DFT results

La2Pd3Ga2 (space group Cmcm), (010) surface
functional: DFT-r2SCAN
surface energy: 1.07 J/m2

Sc4TaC4(11-2) slab (space group C2/m)
functional: DFT-PBEsol
work function: 3.61 eV

MgPtTe(110) slab (space group F-43m)
functional: r2SCAN+rVV10
work function: 4.01 eV

Zr15MoO6N18 (space group R3)
functional: DFT-r2SCAN
volume: 13.0 Å³/atom

BeSiAs2 (space group P-4m2)
functional: DFT-r2SCAN
electronic permittivity by r2SCAN: 9.82

Mg2FeTa2O8 (space group C2/c)
functional: r2SCAN+U
bulk modulus: 146 GPa

CuNiVO4(010) slab (space group Cmcm)
functional: the study of adsorption in HSE06 (starting from r2SCAN's structures)
adsorption energy of CO by HSE06: -0.53 eV
adsorption energy of H2O by HSE06: -0.71 eV
adsorption energy of CO less that of H2O by HSE06: 0.18 eV

Zr2TeO6 (space group P2_1/c)
functional: HSEsol
net moment: 0.00 μB/atom

MnV2(PO4)2 (space group P2_1/c)
functional: r2SCAN+U
largest atomic moment: 4.27 μB
magnetisation: 0.00 T
lead of parallel spins over the best other order: -27 meV per magnetic atom

Sc6Mg2B8F (space group P3m1)
functional: DFT-r2SCAN
density: 3.20 g/cm³
cohesive energy: 5.54 eV/atom
states at Fermi level: 0.437 per eV per atom

TaO (space group Pm-3m)
functional: DFT-r2SCAN
density: 13.17 g/cm³
energy above competing phases: 23 meV/atom
cohesive energy: 7.56 eV/atom
states at Fermi level: 0.27 per eV per atom

Mn2Si(001) slab (space group C2/m)
functional: DFT-r2SCAN
remark: on the Mn side of (001), next to Mn
barrier to splitting gaseous NH3 in r2SCAN: 0.14 eV
barrier to splitting adsorbed NH3 in r2SCAN: 1.33 eV
transition-state energy for splitting NH3 in r2SCAN: 0.14 eV
energy of NH3's fragments side by side in r2SCAN: -0.50 eV

Pd8Au7In3(331) slab (space group Cmmm)
functional: r2SCAN+rVV10
work function: 4.95 eV

Hg2In30O46(O2) (space group P1)
functional: DFT-r2SCAN
energy of formation: -1.71 eV/atom

Sn3GeO8 (space group P21/c), (111) surface
functional: DFT-r2SCAN
ionization energy: 7.86 eV

KBaTa2Si6O18 (space group P312)
functional: DFT-r2SCAN
density: 4.21 g/cm³
cohesive energy: 6.53 eV/atom

BaSr3In2O6Cl2 (space group P2_1)
functional: r2SCAN+rVV10
net moment: 0.00 μB/atom

Zr3Ti2Si3(011) slab (space group Pnma)
functional: DFT-r2SCAN
surface energy: 1.85 J/m2

CaNi5Pt42 (space group C2/m)
functional: DFT-r2SCAN
volume: 15.1 Å³/atom

ZrSn2O4 (space group P21/c)
functional: r2SCAN+rVV10
shear modulus: 44 GPa
Young's modulus: 106 GPa

HfGe (space group Cmcm)
functional: r2SCAN+rVV10
energy of formation: -0.70 eV/atom

LaFe4Au3O12 (space group Im-3)
functional: r2SCAN+U
largest atomic moment: 3.97 μB
magnetisation: 0.00 T
lead of parallel spins over the best other order: -191 meV per magnetic atom

Na3SeF(221) slab (space group P4/mbm)
functional: DFT-r2SCAN
surface energy: 0.54 J/m2

Na8Ba4Mg3Zn(PO4)8 (space group P-1)
functional: DFT-HSE06
calculated band gap: 6.95 eV

SnGeTe2 (space group Pmc21)
functional: r2SCAN+rVV10
net moment: 0.00 μB/atom

tetragonal perovskite PbVO3, double counting: following, kelvin: 1200
functional: PBEsol+DMFT at 1200 K, paramagnetic
paramagnet's gap by DMFT: 0.4 eV
paramagnet's largest lasting local moment along one axis by DMFT: 1.00 μB
largest instantaneous local moment along one axis by DMFT: 1.58 μB

CaNb2O6 (space group P2_1/c)
functional: DFT-r2SCAN
bulk modulus: 129 GPa

Si15C12N4 (space group I-43m)
functional: DFT-HSE06
calculated band gap: 2.83 eV

Na26Li2Mg24RhBi25 (space group P4)
functional: DFT-HSE06
calculated band gap: 0.65 eV

Ca7BeV4O12 (space group P3m1)
functional: DFT-HSE06
largest atomic moment: 2.19 μB
magnetisation: 0.00 T
lead of parallel spins over the best other order: -118 meV per magnetic atom

ThFe5 (space group P6/mmm)
functional: DFT-r2SCAN
density: 9.27 g/cm³
energy above competing phases: 17 meV/atom
cohesive energy: 4.86 eV/atom
states at Fermi level: 0.70 per eV per atom

La2HgTiO6 (space group P2_1/c)
functional: DFT-r2SCAN
net moment: 0.00 μB/atom